{"compound": "coincidence interface of Si-terminated CoSi2(111) with N-terminated WC-type TaN(0001)", "system": "periodic interface cell with 7:12 surface cells, 10.9° between the lattices, TaN strain -2.2% × -2.2%", "method": "r2SCAN", "remark": "not checked against measurements; an idealized interface; a lower structure may exist; the clean interface may be only metastable", "W_sep, cleavage plane in CoSi₂ behind its interfacial layer [J m⁻²]": 3.07}